First-principles data

| formula | functional | remark | result |
|---|---|---|---|
| Mo(110)/MoC(10−11) (tungsten carbide type) stack | r2SCAN+rVV10 | - | ideal work of separation (W_sep) 4.62 J m-2; interfacial work of adhesion (bounded above by 2γ of the metal) 4.62 J m-2; contact angle (CA) 68 degrees; equilibrium interface separation d_eq 2.12 Å |
| Ta2B(101) [I4/mcm]/GeSb2Te4(0001) [R-3m] stack | r2SCAN+rVV10 | this method failed a lab check: work of separation | separation work 2.21 J m-2 |
| Ir(001) on MoSi2(001) (molybdenum disilicide structure) | r2SCAN+rVV10 | this method failed its lab check | ideal work of separation (W_sep) 5.53 J m-2; interfacial work of adhesion (bounded above by 2γ of the metal) 5.53 J m-2; contact angle (CA) 56 degrees |
| Sc2C(01-11) [P-3m1]/ScPdSb(110) [F-43m] stack | r2SCAN+rVV10 | this method failed a lab check: work of separation | separation work 1.93 J m-2 |
| AlSb(110) [F-43m]/HfO2(100) [P42/nmc] stack | r2SCAN+rVV10 | - | separation work 1.16 J m-2; shortest nearest-neighbor distance across the interface 1.76 Å; interfacial dipole 2.51 eV |
| Ni2Ge(001) [Pnma]/ScAlN2(100) [Pmc21] [wurtzite (11-20)] stack | r2SCAN+rVV10 | this method failed a lab check: work of separation | separation work 2.30 J m-2 |
| Fm-3m CoSi2(111) on P4mm PbTiO3(100) | r2SCAN+rVV10 | this method failed a lab check: work of separation | separation work 1.44 J m-2 |
| BP(110) [F-43m]/HfSiO4(101) [I41/amd] stack | r2SCAN+rVV10 | - | separation work 0.82 J m-2; shortest nearest-neighbor distance across the interface 1.61 Å; interfacial dipole 2.24 eV |
| Fm-3m ThGe(100) on Pnnm In4Te3(010) | r2SCAN+rVV10 | this method failed a lab check: work of separation | separation work 0.58 J m-2 |
| SrCN2(01-12) [R-3m]/MgBr2(0001) [P-3m1] stack | r2SCAN+rVV10 | - | separation work 0.21 J m-2; shortest nearest-neighbor distance across the interface 3.24 Å; interfacial dipole 0.07 eV |
| PdGa(110) [P213]/AgInSe2(110) [I-42d] stack | r2SCAN+rVV10 | this method failed a lab check: work of separation | separation work 1.27 J m-2 |
| Al(111)/WSi2(110) (molybdenum disilicide type) stack | r2SCAN+rVV10 | - | ideal work of separation (W_sep) 2.80 J m-2; interfacial work of adhesion (bounded above by 2γ of the metal) 2.06 J m-2; contact angle (CA) 0 degrees; equilibrium interface separation d_eq 2.25 Å |
| IrO2(110) [P42/mnm]/HoAs(100) [Fm-3m] stack | r2SCAN+rVV10 | - | separation work 2.46 J m-2; shortest nearest-neighbor distance across the interface 2.16 Å; interfacial contact potential 2.05 eV |
| Fm-3m ZrN(100) on Fm-3m YPo(100) | r2SCAN+rVV10 | - | separation work 1.07 J m-2; shortest nearest-neighbor distance across the interface 2.56 Å; interfacial contact potential -1.27 eV |
| Ba2ZrS4(001) [I4/mmm]/CaO2(001) [I4/mmm] stack | r2SCAN+rVV10 | - | separation work 0.55 J m-2; shortest nearest-neighbor distance across the interface 2.66 Å; interfacial dipole -0.23 eV |
| ScSb(100) [Fm-3m]/MnS(100) [Fm-3m] stack | r2SCAN+rVV10 | this method failed a lab check: work of separation | separation work 0.48 J m-2 |
| La(0001) [P63/mmc]/NiAl(110) [Pm-3m] stack | r2SCAN+rVV10 | - | separation work 2.58 J m-2; shortest nearest-neighbor distance across the interface 2.77 Å; interfacial contact potential -1.52 eV |
| F-43m CdSe(111)A on R-3m Bi2Se3(0001) | r2SCAN+rVV10 | - | separation work 0.38 J m-2; shortest nearest-neighbor distance across the interface 3.01 Å |
| Ta2C(0001) [P-3m1]/KPrS2(0001) [R-3m] stack | r2SCAN+rVV10 | this method failed a lab check: work of separation | separation work 0.31 J m-2 |
| CuInSe2(110) [I-42d]/BiInO3(100) [Pna21] stack | r2SCAN+rVV10 | - | separation work 0.94 J m-2; shortest nearest-neighbor distance across the interface 1.98 Å; interfacial dipole 0.35 eV |
| CdAs2O6(10-12) [P-31m]/FeF2(001) [P42/mnm] stack | r2SCAN+rVV10 | - | separation work 1.08 J m-2; shortest nearest-neighbor distance across the interface 1.95 Å; interfacial dipole 0.93 eV |
| P4/nmm LaCuOSe(102) on Pbca ZnSb(010) | r2SCAN+rVV10 | - | separation work 0.62 J m-2; shortest nearest-neighbor distance across the interface 1.96 Å; interfacial dipole -0.84 eV |
| PrPt2(110) [Fd-3m]/LaAsTe(001) [Pnma] stack | r2SCAN+rVV10 | this method failed a lab check: work of separation | separation work 2.02 J m-2 |
| Pm-3m SrHg(110) on Fddd InOF(100) | r2SCAN+rVV10 | this method failed a lab check: work of separation | separation work 2.19 J m-2 |
| Pt(001)/Li2CO3(001) (zabuyelite type) stack | r2SCAN+rVV10 | this method failed a lab check: a work of adhesion's change between two substrates | ideal work of separation (W_sep) 0.53 J m-2; interfacial work of adhesion (bounded above by 2γ of the metal) 0.53 J m-2; contact angle (CA) 142 degrees |
| NiAl(110) on Ta-ended TaN(0001) (tungsten carbide structure) | r2SCAN+rVV10 | - | ideal work of separation (W_sep) 4.67 J m-2; interfacial work of adhesion (bounded above by 2γ of the metal) 4.00 J m-2; contact angle (CA) 0 degrees; equilibrium interface separation d_eq 2.26 Å |
| P63/mmc Cr2AlC(0001) on P-3m1 BaMg2Sb2(0001) | r2SCAN+rVV10 | this method failed a lab check: work of separation | separation work 2.40 J m-2 |
| F-43m CdTe(110) on C2/m HgCdO2(100) | r2SCAN+rVV10 | - | separation work 0.71 J m-2; shortest nearest-neighbor distance across the interface 2.28 Å; interfacial dipole 0.29 eV |
| ZnSnF6(01-12) [R-3]/ZnAs(001) [Pbca] stack | r2SCAN+rVV10 | - | separation work 0.47 J m-2; shortest nearest-neighbor distance across the interface 2.12 Å; interfacial dipole 1.30 eV |
| Re(0001)/C-terminated WC(0001) (tungsten carbide type) stack | r2SCAN+rVV10 | - | ideal work of separation (W_sep) 6.94 J m-2; interfacial work of adhesion (bounded above by 2γ of the metal) 6.41 J m-2; contact angle (CA) 0 degrees; equilibrium interface separation d_eq 1.49 Å |
| V6C5(0001) [P3112]/YPd3(111) [Pm-3m] stack | r2SCAN+rVV10 | - | separation work 4.06 J m-2; shortest nearest-neighbor distance across the interface 2.07 Å; interfacial contact potential 1.38 eV |
| Im-3m Ta(110) on P-3m1 HfS2(0001) | r2SCAN+rVV10 | this method failed a lab check: work of separation | separation work 2.00 J m-2 |